First-principles data

Mn7O8 (space group Fm-3m) by r²SCAN+U → bulk modulus 148 GPa
Be3WN4 (space group I-42m), (110) surface by r²SCAN → ionisation energy 6.87 eV